First-principles data

Task: estimate the rev-vdW-DF2//r2SCAN+rVV10 result for the removal of one surface atom as SiCl4(g) on initially clean β-Si3N4(10-10) with 13.6 Cl/nm² adsorbed (1.32 nm² surface cell) (remark: not checked against measurements; a rebuilt layer, which a real surface needn't reach; an upper bound).
Answer: lowest removal energy found among the sites, with any ligands supplied by the surface 2.47 eV

Task: estimate the r2SCAN+rVV10 result for the removal of one surface atom as SiF4(g) on clean p(2×2)-reconstructed Si(100) surface with asymmetric (buckled) dimers after uptake of 16.9 F atoms/nm² (1.18 nm² surface cell) (remark: not checked against measurements; a rebuilt layer, which a real surface needn't reach; an upper bound).
Answer: lowest removal energy found among the sites, with any ligands supplied by the surface 1.78 eV

Q: What does r2SCAN+rVV10 give for the removal of one surface atom as NiCl2(g) on initially clean Ni(111) after adsorption of 14.4 Cl atoms per nm² (0.62 nm² surface cell) (remark: not checked against measurements; a rebuilt layer, which a real surface needn't reach; an upper bound; its electronic state is in doubt)?
A: The lowest removal energy found among the sites, with any ligands supplied by the surface is 2.12 eV.

Task: estimate the rev-vdW-DF2//r2SCAN+rVV10 result for the removal of one surface atom as SiH3(g) on 4H-SiC(0001), with one H on each top Si atom, after adsorbing 8.1 H per nm² (0.98 nm² surface cell) (remark: not checked against measurements; a rebuilt layer, which a real surface needn't reach; an upper bound; on the hexagonally stacked one of this polytype's two terraces).
Answer: lowest removal energy found among the sites, with any ligands supplied by the surface 3.21 eV

Q: What does r2SCAN+rVV10 give for the removal of one surface atom as PtI3(g) on initially clean Pt(111) after adsorption of 11.2 I atoms per nm² (0.80 nm² surface cell) (remark: not checked against measurements; a rebuilt layer, which a real surface needn't reach; an upper bound)?
A: The lowest removal energy found among the sites, with any ligands supplied by the surface is 2.72 eV.

Q: What does HSE06//r2SCAN+rVV10 give for the removal of one surface atom as H2O(g) on hydroxylated anatase TiO2(001) with 4.7 × 10¹⁴ terminal OH cm⁻² and 1.6 × 10¹⁴ adsorbed HCl cm⁻² (1.28 nm² surface cell) (remark: not checked against measurements; an upper bound)?
A: The lowest removal energy found among the sites, with any ligands supplied by the surface is 0.64 eV.

Q: What does RPBE//r2SCAN+rVV10 give for the removal of one surface atom as AlBr3(g) on initially clean Al(110) after adsorption of 6.7 Br atoms per nm² (0.90 nm² surface cell) (remark: not checked against measurements; an upper bound)?
A: The lowest removal energy found among the sites, with any ligands supplied by the surface is 0.51 eV.

Task: estimate the rev-vdW-DF2//r2SCAN+rVV10 result for the removal of one surface atom as SiCl4(g) on α-quartz SiO2(0001) with 9.7 geminal silanols per nm², following Cl-for-OH substitution at 6.3 per nm² (1.44 nm² surface cell) (remark: not checked against measurements; an upper bound).
Answer: lowest removal energy found among the sites, with any ligands supplied by the surface 3.76 eV

Task: estimate the r2SCAN+rVV10 result for the removal of one surface atom as Cu(g) on initially bare Cu(100), after adsorbing 23.7 H per nm² (1.01 nm² cell) (remark: not checked against measurements; a rebuilt layer, which a real surface needn't reach; an upper bound).
Answer: lowest removal energy found among the sites, with any ligands supplied by the surface 4.40 eV

Q: What does RPBE//r2SCAN+rVV10 give for the removal of one surface atom as ZnCl2(g) on initially bare a-InGaZnO4 after replacement of 1.7 O/nm² with Cl (2 Cl per O replaced) (1.16 nm² surface cell) (remark: not checked against measurements; an upper bound; one patch of a glass that a learned potential made)?
A: The lowest removal energy found among the sites, with any ligands supplied by the surface is 1.62 eV.

Task: estimate the r2SCAN+rVV10 result for the removal of one surface atom as InCl3(g) on (111)-oriented bixbyite In2O3 hydroxylated to 3.4 bridging OH per nm² and then covered with 4.5 adsorbed HCl per nm² (1.78 nm² surface cell) (remark: not checked against measurements; a rebuilt layer, which a real surface needn't reach; an upper bound).
Answer: lowest removal energy found among the sites, with any ligands supplied by the surface 3.91 eV

Task: estimate the RPBE//r2SCAN+rVV10 result for the removal of one surface atom as SiF3(g) on initially bare Si0.5Ge0.5(100), with buckled dimers (p(2×2)), after adsorbing 6.5 HF per nm² (1.23 nm² surface cell) (remark: not checked against measurements; a rebuilt layer, which a real surface needn't reach; an upper bound; one random arrangement of the alloy).
Answer: lowest removal energy found among the sites, with any ligands supplied by the surface 1.92 eV

Task: estimate the RPBE//r2SCAN+rVV10 result for the removal of one surface atom as HfCl4(g) on initially bare amorphous HfO2, after adsorbing 10.0 HCl per nm² (1.20 nm² cell) (remark: not checked against measurements; a rebuilt layer, which a real surface needn't reach; an upper bound; one patch of a glass that a learned potential made).
Answer: lowest removal energy found among the sites, with any ligands supplied by the surface -0.02 eV

Q: What does rev-vdW-DF2//r2SCAN+rVV10 give for the removal of one surface atom as Ge(g) on clean p(2×2)-reconstructed Ge(100) surface with asymmetric (buckled) dimers after uptake of 0.8 O atoms/nm² (1.28 nm² surface cell) (remark: not checked against measurements; a rebuilt layer, which a real surface needn't reach; an upper bound)?
A: The lowest removal energy found among the sites, with any ligands supplied by the surface is 3.87 eV.

Q: What does r2SCAN+rVV10 give for the removal of one surface atom as H2O(g) on hydroxylated α-Al2O3(0001) at 15.3 bridging OH per 100 Å² after adsorbing 2.9 HCl per 100 Å² (1.37 nm² surface cell) (remark: not checked against measurements; an upper bound)?
A: The lowest removal energy found among the sites, with any ligands supplied by the surface is 1.36 eV.

Task: estimate the RPBE//r2SCAN+rVV10 result for the removal of one surface atom as InF(g) on InP(110) slab with 4.1 HF per nm² adsorbed on its originally bare surface (1.47 nm² surface cell) (remark: not checked against measurements; a rebuilt layer, which a real surface needn't reach; an upper bound).
Answer: lowest removal energy found among the sites, with any ligands supplied by the surface 1.77 eV

Task: estimate the rev-vdW-DF2//r2SCAN+rVV10 result for the removal of one surface atom as Mo(g) on initially clean Mo(100) after adsorption of 5.1 F atoms per nm² (0.79 nm² surface cell) (remark: not checked against measurements; an upper bound; r2SCAN+rVV10's magnetism here may be an artefact).
Answer: lowest removal energy found among the sites, with any ligands supplied by the surface 7.00 eV

Q: What does r2SCAN+rVV10 give for the removal of one surface atom as RuBr2(g) on initially bare Ru(0001), after adsorbing 15.9 Br per nm² (0.76 nm² cell) (remark: not checked against measurements; a rebuilt layer, which a real surface needn't reach; an upper bound)?
A: The lowest removal energy found among the sites, with any ligands supplied by the surface is 2.60 eV.

Q: What does RPBE//r2SCAN+rVV10 give for the removal of one surface atom as H2O(g) on pristine monoclinic ZrO2(-111) slab after adding 10.5 HF per nm² as adsorbate (1.33 nm² surface cell) (remark: not checked against measurements; a rebuilt layer, which a real surface needn't reach; an upper bound)?
A: The lowest removal energy found among the sites, with any ligands supplied by the surface is 0.56 eV.

Task: estimate the rev-vdW-DF2//r2SCAN+rVV10 result for the removal of one surface atom as H2O(g) on fluorinated wz-ZnO(0001) (5.6 μ-F/nm²) + 7.4 adsorbed HF/nm² (1.08 nm² surface cell) (remark: not checked against measurements; a rebuilt layer, which a real surface needn't reach; an upper bound; the polar slab has an unscreened field).
Answer: lowest removal energy found among the sites, with any ligands supplied by the surface 0.94 eV

Q: What does rev-vdW-DF2//r2SCAN+rVV10 give for the removal of one surface atom as GaCl3(g) on hydroxylated β-Ga2O3(010) (5.8 terminal and 5.8 bridging OH/nm²) after adsorption of 5.8 HCl/nm² (1.37 nm² surface cell) (remark: not checked against measurements; a rebuilt layer, which a real surface needn't reach; an upper bound)?
A: The lowest removal energy found among the sites, with any ligands supplied by the surface is 2.16 eV.

Q: What does rev-vdW-DF2//r2SCAN+rVV10 give for the removal of one surface atom as CH4(g) on initially bare diamond(100), with symmetric dimers (2×1), after adsorbing 7.9 H per nm² (1.01 nm² cell) (remark: not checked against measurements; an upper bound; r2SCAN+rVV10's magnetism here may be an artefact)?
A: The lowest removal energy found among the sites, with any ligands supplied by the surface is 9.72 eV.

Task: estimate the rev-vdW-DF2//r2SCAN+rVV10 result for the removal of one surface atom as TiF(g) on initially bare TiN(100), after replacing 8.4 N per nm² by 3 F each (0.71 nm² cell) (remark: not checked against measurements; a rebuilt layer, which a real surface needn't reach; an upper bound).
Answer: lowest removal energy found among the sites, with any ligands supplied by the surface 4.69 eV

Task: estimate the rev-vdW-DF2//r2SCAN+rVV10 result for the removal of one surface atom as MgBr2(g) on MgO(100) slab with 11.4 HBr per nm² adsorbed on its originally bare surface (1.41 nm² surface cell) (remark: not checked against measurements; a rebuilt layer, which a real surface needn't reach; an upper bound).
Answer: lowest removal energy found among the sites, with any ligands supplied by the surface 2.68 eV